| Compound | System | Method | Remark | log10 of the ratio of the uptake rate on Ru(0001) to that on SiO2 at 250 °C |
|---|---|---|---|---|
| bare Ru(0001) versus amorphous SiO2 with 4.1 OH per nm² | initial uptake of MoCl5 after the inhibitor (dimethylamino)trimethylsilane (100 Pa; a layer with a one-molecule gap in each cell wherever it stays), precursor at 10 Pa | transition-state theory on rev-vdW-DF2//r2SCAN+rVV10 (no better than guessing on published processes) | this method missed its lab check on sticking probabilities; first steps on ideal surfaces, not a film's selectivity; one patch of a glass that a learned potential made; the slab has a lower form; this approach missed its lab check on selectivity; uptake on Ru(0001) may be too high | 8.4 |